{"formula": "H2O adsorbed on Rh(211) already carrying 2.8 CH2CHCH2 adsorbates per square nanometre", "case": "simulation cell of 1.07 nm² in the surface plane", "xc": "rev-vdW-DF2", "remark": "this method missed its lab check on clean surfaces", "adsorption energy E_ads (negative = bound) [eV]": -0.45, "ΔΔE_ads vs. clean surface (positive = weaker binding) [eV]": 0.20}
{"formula": "CH3CH2OH adsorbed on Ru(0001) already carrying 4.9 C2H5 adsorbates per square nanometre", "case": "simulation cell of 1.02 nm² in the surface plane", "xc": "r²SCAN+rVV10//rev-vdW-DF2", "remark": "the same calculation in rev-vdW-DF2 missed its lab check on clean surfaces; the layer has a lower arrangement that the search missed; the search may have missed a lower arrangement of the layer", "adsorption energy E_ads (negative = bound) [eV]": -0.80, "ΔΔE_ads vs. clean surface (positive = weaker binding) [eV]": 0.21}